Calculated properties

Crystal, System, Theory, Remark, Activation barrier for the back reaction starting from separately adsorbed products [eV], Transition-state energy relative to the gas-phase reactant [eV]
reaction Si2H6* → SiH3SiH2* + H* on Si-terminated PtSi(011) (axes b < a < c) precovered with 3.8 CH2CHCH2 per nm², cell cross-section 1.58 nm^2, RPBE//rev-vdW-DF2, "the saddle has no imaginary mode on a rigid slab; the barrier may be too low, as DFT didn't follow the whole path", 1.83, 1.43